First-principles data

Within r2SCAN+rVV10, In2Sc3Te6 (space group C2/m) is found to have a plasma frequency of 2.07 eV, a rms Fermi velocity of 4.17 ×10⁵ m/s, a resistivity times mean free path of 50.6 ×10⁻¹⁶ Ω m², a lowest plasma frequency of 1.84 eV, a highest plasma frequency of 2.29 eV and a resistivity times mean free path along best axis of 41.6 ×10⁻¹⁶ Ω m².
Within r2SCAN, AuTa2C (space group R-3m) is found to have a plasma frequency of 5.63 eV, a rms Fermi velocity of 6.19 ×10⁵ m/s, a resistivity times mean free path of 10.1 ×10⁻¹⁶ Ω m², a lowest plasma frequency of 4.36 eV, a highest plasma frequency of 6.16 eV and a resistivity times mean free path along best axis of 8.31 ×10⁻¹⁶ Ω m².
Within r2SCAN, Ga2Pd3S2 (space group R-3m) is found to have a plasma frequency of 3.14 eV, a rms Fermi velocity of 4.54 ×10⁵ m/s, a resistivity times mean free path of 24.1 ×10⁻¹⁶ Ω m², a lowest plasma frequency of 3.13 eV, a highest plasma frequency of 3.18 eV and a resistivity times mean free path along best axis of 22.5 ×10⁻¹⁶ Ω m².
Within r2SCAN, Pd3BaSi2 (space group C2/m) is found to have a plasma frequency of 3.39 eV, a rms Fermi velocity of 4.46 ×10⁵ m/s, a resistivity times mean free path of 20.9 ×10⁻¹⁶ Ω m², a lowest plasma frequency of 2.44 eV, a highest plasma frequency of 4.28 eV and a resistivity times mean free path along best axis of 15.2 ×10⁻¹⁶ Ω m².
Within r2SCAN, La2Pt3InSi4 (space group P-4m2) is found to have a plasma frequency of 4.47 eV, a rms Fermi velocity of 6.81 ×10⁵ m/s, a resistivity times mean free path of 18.0 ×10⁻¹⁶ Ω m², a lowest plasma frequency of 2.40 eV, a highest plasma frequency of 5.20 eV and a resistivity times mean free path along best axis of 13.6 ×10⁻¹⁶ Ω m².
Within r2SCAN, Ni15Mn4Hf (space group P4/mmm) is found to have a plasma frequency of 3.74 eV, a rms Fermi velocity of 3.94 ×10⁵ m/s, a resistivity times mean free path of 16.3 ×10⁻¹⁶ Ω m², a lowest plasma frequency of 3.01 eV, a highest plasma frequency of 4.06 eV and a resistivity times mean free path along best axis of 13.8 ×10⁻¹⁶ Ω m².
Within r2SCAN, AmMgH4 (space group Cmc21) is found to have a plasma frequency of 0.75 eV, a rms Fermi velocity of 1.86 ×10⁵ m/s, a resistivity times mean free path of 175 ×10⁻¹⁶ Ω m², a lowest plasma frequency of 0.53 eV, a highest plasma frequency of 0.93 eV and a resistivity times mean free path along best axis of 122 ×10⁻¹⁶ Ω m².
PdRhTiGe (space group I-4m2) was studied in r2SCAN, where its plasma frequency equals 2.96 eV, its rms Fermi velocity equals 2.71 ×10⁵ m/s, its resistivity times mean free path equals 17.4 ×10⁻¹⁶ Ω m², its lowest plasma frequency equals 2.95 eV, its highest plasma frequency equals 2.99 eV and its resistivity times mean free path along best axis equals 16.0 ×10⁻¹⁶ Ω m².
Within r2SCAN, Pd2V3 (space group I4/mmm) is found to have a plasma frequency of 3.37 eV, a rms Fermi velocity of 2.82 ×10⁵ m/s, a resistivity times mean free path of 14.0 ×10⁻¹⁶ Ω m², a lowest plasma frequency of 2.12 eV, a highest plasma frequency of 3.85 eV and a resistivity times mean free path along best axis of 10.9 ×10⁻¹⁶ Ω m².
EuNiAs2 (space group Cmcm) was studied in r2SCAN, where its plasma frequency equals 3.15 eV, its rms Fermi velocity equals 3.97 ×10⁵ m/s, its resistivity times mean free path equals 21.7 ×10⁻¹⁶ Ω m², its lowest plasma frequency equals 1.55 eV, its highest plasma frequency equals 4.26 eV and its resistivity times mean free path along best axis equals 12.9 ×10⁻¹⁶ Ω m².
Within r2SCAN, ZnNi2La2 (space group Immm) is found to have a plasma frequency of 3.40 eV, a rms Fermi velocity of 3.37 ×10⁵ m/s, a resistivity times mean free path of 16.1 ×10⁻¹⁶ Ω m², a lowest plasma frequency of 2.66 eV, a highest plasma frequency of 3.98 eV and a resistivity times mean free path along best axis of 12.7 ×10⁻¹⁶ Ω m².
Within r2SCAN, Ag3Ca7N2 (space group Cmmm) is found to have a plasma frequency of 3.14 eV, a rms Fermi velocity of 3.88 ×10⁵ m/s, a resistivity times mean free path of 22.4 ×10⁻¹⁶ Ω m², a lowest plasma frequency of 2.09 eV, a highest plasma frequency of 3.90 eV and a resistivity times mean free path along best axis of 16.3 ×10⁻¹⁶ Ω m².
Within r2SCAN, InAgZr4 (space group Cmmm) is found to have a plasma frequency of 3.68 eV, a rms Fermi velocity of 3.40 ×10⁵ m/s, a resistivity times mean free path of 14.3 ×10⁻¹⁶ Ω m², a lowest plasma frequency of 3.13 eV, a highest plasma frequency of 3.96 eV and a resistivity times mean free path along best axis of 12.0 ×10⁻¹⁶ Ω m².
Within r2SCAN+rVV10, SnY6Sb5 (space group C2/m) is found to have a plasma frequency of 2.79 eV, a rms Fermi velocity of 5.87 ×10⁵ m/s, a resistivity times mean free path of 39.9 ×10⁻¹⁶ Ω m², a lowest plasma frequency of 2.76 eV, a highest plasma frequency of 2.84 eV and a resistivity times mean free path along best axis of 39.1 ×10⁻¹⁶ Ω m².
Within r2SCAN, Cu12GaGe3 (space group P4/mmm) is found to have a plasma frequency of 7.38 eV, a rms Fermi velocity of 9.46 ×10⁵ m/s, a resistivity times mean free path of 8.83 ×10⁻¹⁶ Ω m², a lowest plasma frequency of 6.47 eV, a highest plasma frequency of 7.80 eV and a resistivity times mean free path along best axis of 7.96 ×10⁻¹⁶ Ω m².
ordered Mg0.5Zn0.5 (space group Pmma) was studied in r2SCAN, where its plasma frequency equals 7.46 eV, its rms Fermi velocity equals 11.8 ×10⁵ m/s, its resistivity times mean free path equals 10.8 ×10⁻¹⁶ Ω m², its lowest plasma frequency equals 6.74 eV, its highest plasma frequency equals 7.98 eV and its resistivity times mean free path along best axis equals 9.83 ×10⁻¹⁶ Ω m².
Within r2SCAN, Mg2EuSi2 (space group I4/mmm) is found to have a plasma frequency of 3.16 eV, a rms Fermi velocity of 4.41 ×10⁵ m/s, a resistivity times mean free path of 23.8 ×10⁻¹⁶ Ω m², a lowest plasma frequency of 2.87 eV, a highest plasma frequency of 3.66 eV and a resistivity times mean free path along best axis of 17.1 ×10⁻¹⁶ Ω m².
Bi3Hf4Te (space group Pmmn) was studied in r2SCAN+rVV10, where its plasma frequency equals 3.64 eV, its rms Fermi velocity equals 5.73 ×10⁵ m/s, its resistivity times mean free path equals 22.0 ×10⁻¹⁶ Ω m², its lowest plasma frequency equals 3.18 eV, its highest plasma frequency equals 4.01 eV and its resistivity times mean free path along best axis equals 18.7 ×10⁻¹⁶ Ω m².
InSc2P (space group R-3m) was studied in r2SCAN, where its plasma frequency equals 3.99 eV, its rms Fermi velocity equals 5.22 ×10⁵ m/s, its resistivity times mean free path equals 16.9 ×10⁻¹⁶ Ω m², its lowest plasma frequency equals 3.10 eV, its highest plasma frequency equals 4.37 eV and its resistivity times mean free path along best axis equals 14.9 ×10⁻¹⁶ Ω m².
Within r2SCAN, HfZr9Zn2 (space group P4/mmm) is found to have a plasma frequency of 2.75 eV, a rms Fermi velocity of 2.52 ×10⁵ m/s, a resistivity times mean free path of 17.9 ×10⁻¹⁶ Ω m², a lowest plasma frequency of 2.22 eV, a highest plasma frequency of 2.98 eV and a resistivity times mean free path along best axis of 15.3 ×10⁻¹⁶ Ω m².
Within r2SCAN, InPd15Hf4 (space group P4/mmm) is found to have a plasma frequency of 2.59 eV, a rms Fermi velocity of 6.63 ×10⁵ m/s, a resistivity times mean free path of 52.9 ×10⁻¹⁶ Ω m², a lowest plasma frequency of 2.30 eV, a highest plasma frequency of 2.72 eV and a resistivity times mean free path along best axis of 44.3 ×10⁻¹⁶ Ω m².
Within r2SCAN, BaB3F12 (space group P63/m) is found to have a plasma frequency of 0.18 eV, a rms Fermi velocity of 0.14 ×10⁵ m/s, a resistivity times mean free path of 226 ×10⁻¹⁶ Ω m², a lowest plasma frequency of 0.14 eV, a highest plasma frequency of 0.25 eV and a resistivity times mean free path along best axis of 124 ×10⁻¹⁶ Ω m².
NpPtRb2O6 (space group I4/mmm) was studied in r2SCAN, where its plasma frequency equals 1.64 eV, its rms Fermi velocity equals 2.87 ×10⁵ m/s, its resistivity times mean free path equals 55.4 ×10⁻¹⁶ Ω m², its lowest plasma frequency equals 0.10 eV, its highest plasma frequency equals 2.00 eV and its resistivity times mean free path along best axis equals 37.0 ×10⁻¹⁶ Ω m².
CuNi3 (space group Pmmm) was studied in r2SCAN, where its plasma frequency equals 6.24 eV, its rms Fermi velocity equals 3.78 ×10⁵ m/s, its resistivity times mean free path equals 6.93 ×10⁻¹⁶ Ω m², its lowest plasma frequency equals 6.08 eV, its highest plasma frequency equals 6.51 eV and its resistivity times mean free path along best axis equals 5.86 ×10⁻¹⁶ Ω m².